We ran mBEEF on the Pb_In defect (site 2 of 2) in In₂Al₂BAs₅ (R3m, No. 160) (1 in 8) (remark: doubtful: it includes the strain energy of another functional's geometry) and found that its substitution energy E_sub is 1.3 eV.
When InGa3 (I4/mmm) is calculated with PET-OMat-S (machine-learned potential), the single-crystal elastic constant C44 is 1.31 GPa and the Poisson's ratio (Voigt–Reuss–Hill average) is 0.439.
When the (001) surface plane of Nb₂W (I4/mmm, No. 139) (19.4 Å film) is calculated with DFT-LDA, the work function is 4.1 eV.
We ran PBEsol+DMFT on the (11-20) surface of ZrTi2VN4 (R-3m) (4.5 Å film) and found that its largest screened d-shell local moment in the paramagnetic phase is 0.328 μB, its largest unscreened (instantaneous) d-shell local moment is 1.771 μB and its quasi-particle mass in units of the bare band mass is 1.192.
We ran PET-OMat-S (machine-learned potential) on TiNi₂Si₃ (I4/mmm, No. 139) and found that its Voigt–Reuss–Hill shear modulus is 76.44 GPa, its aggregate Young's modulus Y (VRH) is 196.3 GPa, its Poisson's ratio (Voigt–Reuss–Hill average) is 0.284, its longitudinal wave speed cL in a polycrystal is 7.051 km s⁻¹, its speed of sound (shear waves, polycrystal) is 3.871 km s⁻¹ and its θD^el is 539.1 K.
We ran HISS on an isolated sheet of PbCdSn₂S₄ (Pm, No. 6) (1 layer) (remark: doubtful) and found that its ionization energy is 3.7 eV.
When Ni3S4 (I41/amd) is calculated with r²SCAN, the unit-cell parameter a is 6.638 angstrom and the unit-cell edge length c is 9.385 angstrom.
When Y₂PdGe (Amm2, No. 38) is calculated with HSE, the calculated VBM–CBM gap is 0.0 eV.